Simulation summary

Calculations on Cl3In (#167) with revTPSS yield an electron effective mass m* of 0.44 m0.